At the LAK on r2SCAN geometries level, an O atom (neighbours Ga at 1.87 Å (which has 5 O), Ga at 1.90 Å (4 O), Ga at 1.90 Å (3 O); 2.95 Å from the defect) at an O vacancy with one H 2.3 Å away (charge 0; as H on metal; the missing O was bonded to 1 In and 2 Ga; the metals nearest to the vacant site are Ga at 1.7 Å, Ga at 2.0 Å, In at 2.2 Å, Zn at 3.1 Å and Ga at 3.2 Å) in amorphous multicomponent oxide with In, Ga and Zn cations in a mole ratio of 1:4:1 (remark: not checked against measurements; a learned potential made the glass; this form is never the stable one in HSE06) shows an isotropic ¹⁷O hyperfine coupling of -68.2 MHz, a principal ¹⁷O hyperfine value (smallest in size) of -59.3 MHz, a principal ¹⁷O hyperfine value (middle in size) of -59.4 MHz and a principal ¹⁷O hyperfine value (largest in size) of -85.8 MHz.
At the LAK on r2SCAN geometries level, an O atom (bonded to 2 Ga and 2 Zn; 3.05 Å from the defect) at an O vacancy (charge 0; the missing O was bonded to 2 Ga and 1 Zn; nearest metals Ga at 1.5 Å, Ga at 1.6 Å, Zn at 1.9 Å, Ga at 3.5 Å and Zn at 3.5 Å) in amorphous multicomponent oxide with In, Ga and Zn cations in a mole ratio of 1:3:2 (remark: such values missed their lab check; a learned potential made the glass) shows a quadrupole coupling C_Q of ¹⁷O of -2.80 MHz.
According to r2SCAN+rVV10, the reaction O-H* + In(acac)3 → O-In(acac)2* + Hacac (first ligand exchange) on hydroxylated wurtzite ZnO(0001) (5.6 bridging OH nm⁻²) (1.08 nm² cell) (remark: a bond of the adsorbed molecule has already changed; the polar slab has an unscreened field) has a zero-point correction to the adsorption energy before reaction of 0.03 eV.
At the LAK on r2SCAN geometries level, an O atom (bonded to 2 In and 1 Ga; 2.72 Å from the defect) at an O vacancy with one H 3.1 Å away (charge -1; as H on metal; the missing O was bonded to 2 Ga and 1 Zn; the metals nearest to the vacant site are In at 1.8 Å, Zn at 2.1 Å, Ga at 2.7 Å, In at 3.0 Å and Ga at 3.1 Å) in amorphous multicomponent oxide with In, Ga and Zn cations in a mole ratio of 1:1:2 (remark: such values missed their lab check; a learned potential made the glass; it may ionize in a larger cell; metals trap two of the electrons, and in HSE06 such forms are almost never as stable as charge +1) shows a quadrupole coupling C_Q of ¹⁷O of 4.24 MHz.
According to DFT (r2SCAN), an In atom (with a share of the trapped electrons; neighbours O at 2.00, 2.17, 2.30 and 2.65 Å; nearest metal In at 2.88 Å; 4.3 Å from the defect) at interstitial H (charge -1; as a hydroxyl; nearest metals In at 2.7 Å, In at 2.8 Å, In at 2.8 Å, In at 3.0 Å and In at 3.0 Å) in amorphous multicomponent oxide with In, Ga and Zn cations in a mole ratio of 10:1:1 (remark: not checked against measurements; a learned potential made the glass; metals trap two of the electrons, and in HSE06 such forms are almost never as stable as charge +1; includes a lasting rearrangement of the glass; without the cell's charged background, about 0.2 eV higher per unit of positive charge; with the core hole its sign may differ) has an initial-state In 1s binding-energy shift (relative to its element's mean in the defect-free film) of 0.53 eV and an initial-state In 1s binding-energy shift (relative to the same atom without the defect) of 0.35 eV.
According to optB88-vdW//rev-vdW-DF2, the reaction Ru(acac)2(CO)2* → Ru(acac)2(CO)* + CO* on Ru(0001) precovered with 15.7 Zn per nm² (1.59 nm² cell, acac: acetylacetonate) (remark: the same calculation in rev-vdW-DF2 missed its lab check on clean surfaces' barriers) has an activation barrier from the adsorbed reactant of 1.68 eV and an energy of the transition state relative to the gas-phase reactant of 1.00 eV.
At the DD-r2SCAN level, substitutional Ge next to substitutional Pt (Ge$_\text{Si}$–Pt$_\text{Si}$) in diamond cubic Si (net spin 1 μB at charge +1 and 0 μB at charge 0) (remark: the spin is unsure; the pair isn't bound at some charges; such values missed their lab check) shows an emission width at 0 K (hole capture at charge 0) of 0.10 eV.
At the HSE06 ΔSCF on r2SCAN geometries level, an O atom (neighbours Ga at 1.82 Å (which has 4 O), In at 2.07 Å (5 O), In at 2.19 Å (6 O)) in amorphous In-Ga-Zn oxide (In:Ga:Zn = 5:1:3) (defect-free, quenched sample 5) (remark: not checked against measurements; a learned potential made the glass) shows a core-level O 1s binding-energy shift (relative to its element's mean in the defect-free film) of 0.29 eV.
According to r2SCAN+rVV10, one He atom in In$_2$O$_3$ glass (at one cell's bottleneck, in a ring of 5 In and 5 O atoms, centred 1.41 Å from the nearest atom of the undisturbed glass, closest contact He to O 2.04 Å, at the transition state) (remark: a learned potential made the glass; bonds of the glass change) has a harmonic wavenumber of the guest with the glass held still (highest mode) of 690 cm-1 and a harmonic wavenumber of the guest with the glass held still (2nd highest mode) of 390 cm-1.
At the RPBE//rev-vdW-DF2 level, CHCCH(O)CHCCH* → CHCCHCH(O)CC* + H* on Rh(100) shows an activation barrier from the adsorbed reactant of 0.95 eV.
According to r2SCAN on PBEsol geometries, fluorine atoms randomly occupying nitrogen lattice sites in cubic TiN (space group Fm$\bar{3}$m) (2.9 per 100 lattice sites, or 6% of the N sites) has a rough share of the projected density of states at the Fermi level (on Ti) of 90 %, a rough share of the projected density of states at the Fermi level (on N) of 9 % and a rough share of the projected density of states at the Fermi level (on F) of 0.0 %.
At the DFT (PBEsol) level, hexagonal AlTi$_2$C (space group P6$_3$/mmc) (MAX-phase structure, in tension along [2-1-10], other stresses relaxed) shows a true tensile stress (at 15% tensile strain) of 29.4 GPa, a true tensile stress (at 17.5% tensile strain) of 31.5 GPa, a true tensile stress (at 19.1% tensile strain) of 31.8 GPa, a true tensile stress (at 20% tensile strain) of 31.9 GPa, a true tensile stress (at 21.2% tensile strain) of 31.1 GPa and a true tensile stress (at 22.5% tensile strain) of 25.6 GPa.
According to DFT (r2SCAN), an O atom (bonded to 1 Ga and 2 Zn; 2.82 Å from the defect) at an O vacancy holding two H (charge 0; as two H on metals; the missing O was bonded to 2 Ga and 1 Zn; nearest metals Ga at 1.7 Å, Ga at 2.9 Å, Ga at 3.1 Å, Zn at 3.6 Å and Ga at 3.7 Å) in a-GaZnO (Ga:Zn = 1:1) (remark: not checked against measurements; a learned potential made the glass; includes a lasting rearrangement of the glass; with the core hole its sign may differ) has an initial-state O 1s binding-energy shift (relative to its element's mean in the defect-free film) of -0.30 eV and an initial-state O 1s binding-energy shift (relative to the same atom without the defect) of 0.00 eV.
According to DFT (r2SCAN), Mg- and Ta-codoped o-HfO$_2$ (Pca2₁), Mg at 3.12% and Ta at 6.25% of the cation sublattice (stress-free, one quasi-random Hf29Ta2MgO64 cell, lowest unconstrained path found for polarization reversal in 32 formula units) (remark: not checked against measurements) has a switching barrier of 60.4 meV per formula unit.
At the LC-ωPBE-D3(BJ)/SMD//B3LYP-D4 level, the aqueous cleavage of the Si-O bond of Si(OH)3-OC(O)CH3 (a cluster model of deposited SiO2) by acid hydrolysis with H3O⁺ (3 further explicit waters, etchant at 1 mol/L, associative path) (remark: this method missed its lab check; the change with temperature is unreliable; probably too high, as the hydronium must stay beside the bond) shows a log10 of the Eyring rate per bond in s⁻¹ (80 °C, 1 mol/L of etchant) of 1.4 and a log10 of the Eyring rate per bond in s⁻¹ (160 °C, 1 mol/L of etchant) of 1.5.
At the RPBE on rescaled r2SCAN geometries level, brittle cleavage along a (111) sheet of Os solutes occupying Ir lattice sites in cubic Ir (space group Fm$\bar{3}$m) (3.91 Os per nm² or 1 per 4 primitive cells of the plane, neutral cell, cut between atomic planes 2.22 Å apart) (remark: not checked against measurements) shows a change in the rigid work of separation per Os atom (from the pure crystal's) of 0.37 eV, a peak traction (in rigid separation, estimated at r2SCAN's peak opening) of 39.0 GPa and a relative change in the peak traction (from the pure crystal's, estimated at r2SCAN's peak opening) of 4.6 %.
At the HSE06 ΔSCF on r2SCAN+rVV10 geometries level, a Si atom (in SiH3; bonded to 3 H, and to O and Cu of the surface) of reacted SiH4 (split into SiH3 (on Cu and O) and H (on Cu)) on bare Cu2O(111) (coverage 0.81 per nm²) (remark: its lab check passed, but had no case like this; another termination may be more stable; the surface is metastable, as it has a lower form; includes a rearrangement of the slab; other products may be lower) shows a core-level Si 2p3/2 binding energy (from the vacuum level of the adsorbate-free surface, calibrated to one measured line) of 106.53 eV.
At the BEEF-vdW on rev-vdW-DF2 geometries level, an ordered monolayer of the carboxylic acid C5H10O2 (R-COOH → RCOO* + ½ H2, R = butyl) on bare (110)-oriented copper surface (4.46 molecules per nm², 2 per cell) (remark: not checked against measurements; a thicker slab binds a little more weakly) shows a reaction energy per molecule (from the uncoated surface and the gas, negative if favourable) of -1.20 eV.
At the hybrid DFT (HSE06) level, oxygen interstitial near the heterointerface of an amorphous HfO$_2$ film on amorphous In$_2$O$_3$ (1.1 Å into the amorphous In2O3 from interface 2, bonded to 2 In + 1 O at charge +2, bonded to 1 Hf + 3 In at charge -2) (remark: one site in one model; the glass itself may hold the carrier; includes a wider rearrangement of the stack; the defect moves or rebonds away from this site; not converged with the cell's size; this method missed its lab check) shows a transition level above valence band of amorphous In2O3 (0/-2) of 1.88 eV, a transition level below conduction band of amorphous In2O3 (0/-2) of 0.15 eV, a transition level above valence band of amorphous HfO2 (0/-2) of 1.90 eV and a transition level below conduction band of amorphous HfO2 (0/-2) of 3.65 eV.
At the DFT (PBEsol) level, the band of the O-H stretch of weakly hydrogen-bonded OH bonded to Si (the lower in wavenumber of 2 such; one mode per cell) at the reacting site before the step O-H* + Hf(MeCp)2Me(OMe) → O-Hf(MeCp)2(OMe)* + CH4 on low-cristobalite SiO$_2$(101) (single-silanol coverage: 4.9 nm⁻²) (1.6 nm² cell) (remark: not checked against measurements; rough, from few k-points) shows an infrared intensity (per cell, summed over both in-plane directions) of 540 km/mol.
At the r2SCAN+rVV10 level, a free-standing Hf$_{0.5}$Zr$_{0.5}$O$_2$ slab (parent phase: monoclinic P21/c, orientation: (011), cation layers: 8) (Hf and Zr in alternate planes, with 1 × (O added as a peroxide) on each face per 38 Å² cell) (remark: not checked against measurements) shows a mean bond length in cation layer 1 (counted from the face with the higher vacuum level) of 2.078 Å, a mean bond length in cation layer 2 (counted from the face with the higher vacuum level) of 2.125 Å, a mean bond length in cation layer 3 (counted from the face with the higher vacuum level) of 2.136 Å, a mean bond length in cation layer 4 (counted from the face with the higher vacuum level) of 2.136 Å, a mean bond length in cation layer 5 (counted from the face with the higher vacuum level) of 2.136 Å and a mean bond length in cation layer 6 (counted from the face with the higher vacuum level) of 2.136 Å.
According to DFT (r2SCAN), crystalline Si$_3$Ge (P-4m2) with 7.5×10²⁰ cm⁻³ of O impurities at 2.08% Si-site occupancy (ordered alloy, periodic array of neutral dopants, site beside 2 Si and 2 Ge, at the undoped r2SCAN lattice, site symmetry mm2, no spin-orbit coupling) (remark: not checked against measurements) has an energy of the conduction valley at 0.33 of the way from Γ to Z relative to the band edge (undoped host) of 0.189 eV.
According to G₀W₀@r2SCAN + r2SCAN+rVV10 relaxation energies, Pt on Al's site in AlSb (space group F-43m) (remark: spin-orbit coupling matters here, and is left out; less sure for a partly filled d or f shell; a doubtful quasiparticle; not converged with the cell's size; not checked against measurements) has a transition level above valence band (0/-1) of 0.88 eV.
At the r2SCAN+rVV10 level, Re3 cluster adsorbed on clean TiC(100) (remark: this method missed its lab check; reactions weren't searched for, so a lower one may exist) shows an energy of a form that breaks surface bonds, relative to the lowest intact form of -0.03 eV.
At the level of a mean-field microkinetic model on optB88-vdW//rev-vdW-DF2 (worse than guessing on published processes), ZrCl4/AlCl3/H2 thermal ALD of ZrAl3 on Al-terminated D0₂₃ ZrAl3(110) (doses: 10 Pa for 2 s then 100 Pa for 10 s then 100 Pa for 10 s, with 5 s purges) (remark: this model missed its lab check; no growth of ZrAl3; that may be false, as this functional puts deposition too far uphill) shows a net Al growth per cycle (200 °C) of -0.015 atoms/nm² and a net Zr growth per cycle (200 °C) of 0.00 atoms/nm².
At the harmonic transition-state theory on r2SCAN+rVV10//rev-vdW-DF2 level, the reaction Ti(CH3)2Cp2* → Ti(CH3)2(Cp)* + (Cp)* on Si-terminated TiSi(210) (axes b < c < a) (remark: the same calculation in rev-vdW-DF2 missed its lab check on barriers; DFT didn't follow the whole path; the saddle is mainly another motion than the bond's breaking) shows a log10 of the forward rate constant in s⁻¹ (200 °C) of -1.3, a log10 of the forward rate constant in s⁻¹ (300 °C) of 1.2, a log10 of the forward rate constant in s⁻¹ (400 °C) of 3.0, a log10 of the backward rate constant in s⁻¹ (300 °C, per site at unit coverages) of -7.6 and a log10 of the reaction probability per collision from the gas (300 °C) of -7.0.
According to RPBE//rev-vdW-DF2, the step HF* → F* + H* on the Al-terminated RuAl(100) surface with a F precoverage of 14.9 nm⁻² (1.07 nm² cell) (remark: not checked against measurements; the surface itself rearranges; the layer rearranges into a higher form than its reference, and a lower one may exist) has a reaction energy (each species adsorbed separately) of -0.31 eV.
According to hybrid DFT (HSE06), a dangling bond of Si3≡Si• type near the Si(001)/Al$_2$O$_3$ interface (0.5 Å into the Si from interface 2, the lower (001) face of Si against Al2O3, total charge 0, reaction: among the atoms of Si-Cl + H2O, a step that breaks Si-Cl, Al-O and O-H and forms Si-O, Al-Cl and O-H) (remark: one path at one site in one model; a more direct path may be much lower; more than one step, with one saddle converged; the products have a lower arrangement; not checked against measurements) has a reverse barrier of 1.04 eV.
At the DFT (r2SCAN) level, the Al_Mo–S_Mo defect pair in cubic Mo (space group Im$\bar{3}$m) (108-site supercell, 4.62 Å apart, on lattice sites 4.46 Å apart, sharing 2 host neighbours) shows a shortest S-Mo distance of 2.59 Å and a displacement of S off the lattice site of 0.16 Å.
At the RPBE//rev-vdW-DF2 level, the reaction MoF5* → MoF4* + F* on Si-terminated tetragonal MoSi2(112) precovered with 3.2 N(CH3)2 per nm² (1.24 nm² cell) (remark: no saddle, as the path falls straight to the products; further bonds break past the saddle) shows an energy of the proposed path's top relative to the gas-phase reactant of -0.88 eV.
At the LAK on r2SCAN geometries level, an O atom (bonded to 3 In; 1.61 Å from the defect) at interstitial H (charge +1; as a hydroxyl; nearest metals In at 2.6 Å, In at 2.7 Å, In at 2.8 Å, In at 2.9 Å and In at 3.0 Å) in a-InZnO (In:Zn = 2:1) (remark: such values missed their lab check; a learned potential made the glass) shows a quadrupole coupling C_Q of ¹⁷O of -4.35 MHz.
At the ωB97M-V/C-PCM//B3LYP-D4 level, the aqueous cleavage of the Si-N bond of SiF3-NHSi(CH3)3 (a cluster model of SiCN) by acid hydrolysis with H3O⁺ (3 further explicit waters, etchant at 1 mol/L, an alternative to the lowest path found, associative path) (remark: this method missed its lab check; probably too high, as the hydronium must stay beside the bond; ωB97M-V's Si-N barriers are far below those from measured etch rates) shows a Gibbs energy barrier at 25 °C (largest rise from the reactants or any minimum reached first) of 59.3 kJ/mol.